DFT results

Q: What does DFT (r2SCAN) give for Au3Ta [P-6m2]?
A: The ab-plane ρ × λ is 10.42 10⁻¹⁶ Ω m² and the ρλ product along [001] is 14.00 10⁻¹⁶ Ω m².

Task: estimate the DFT-PBEsol result for CIrSr2Zn [P4/mmm].
Answer: ab-plane ρ × λ 22.36 10⁻¹⁶ Ω m², ρλ product along [001] 9.331 10⁻¹⁶ Ω m², Poisson's ratio (Voigt–Reuss–Hill average) 0.276, longitudinal acoustic velocity (polycrystalline average) 4.242 km/s, transverse elastic wave velocity in the polycrystal 2.359 km/s and θD from the mean sound velocity 277.4 K

Task: estimate the DFT-PBEsol result for GaSiZr4 [I422].
Answer: ab-plane ρ × λ 14.60 10⁻¹⁶ Ω m², ρλ product along [001] 10.24 10⁻¹⁶ Ω m², Poisson's ratio (Voigt–Reuss–Hill average) 0.249, longitudinal acoustic velocity (polycrystalline average) 5.809 km/s, transverse elastic wave velocity in the polycrystal 3.360 km/s and θD from the mean sound velocity 414.1 K

Q: What does DFT-PBEsol give for SrAgPdSi2 [I-4m2]?
A: The ab-plane ρ × λ is 14.54 10⁻¹⁶ Ω m², the ρλ product along [001] is 9.703 10⁻¹⁶ Ω m², the Poisson's ratio (Voigt–Reuss–Hill average) is 0.293, the longitudinal acoustic velocity (polycrystalline average) is 5.035 km/s, the transverse elastic wave velocity in the polycrystal is 2.726 km/s and the θD from the mean sound velocity is 341.2 K.

Q: What does DFT (r2SCAN) give for AlB [R-3m]?
A: The ab-plane ρ × λ is 7.569 10⁻¹⁶ Ω m² and the ρλ product along [001] is 8.024 10⁻¹⁶ Ω m².

Q: What does DFT-PBEsol give for CdLa2Y [P4/mmm]?
A: The ab-plane ρ × λ is 14.76 10⁻¹⁶ Ω m², the ρλ product along [001] is 11.11 10⁻¹⁶ Ω m², the Poisson's ratio (Voigt–Reuss–Hill average) is 0.283, the longitudinal acoustic velocity (polycrystalline average) is 3.223 km/s, the transverse elastic wave velocity in the polycrystal is 1.774 km/s and the θD from the mean sound velocity is 190.7 K.

Task: estimate the DFT-PBEsol result for NiYZn4 [P-6m2].
Answer: ab-plane ρ × λ 13.31 10⁻¹⁶ Ω m², ρλ product along [001] 10.05 10⁻¹⁶ Ω m², Poisson's ratio (Voigt–Reuss–Hill average) 0.278, longitudinal acoustic velocity (polycrystalline average) 4.976 km/s, transverse elastic wave velocity in the polycrystal 2.758 km/s and θD from the mean sound velocity 367.2 K

Q: What does DFT (r2SCAN) give for MgZr2Si [P4/mmm]?
A: The ab-plane ρ × λ is 9.716 10⁻¹⁶ Ω m² and the ρλ product along [001] is 10.87 10⁻¹⁶ Ω m².